Calculations on tetragonal WSb₂F (P4/nmm) with r2SCAN+rVV10 yield a net moment of 0.00 μB/atom.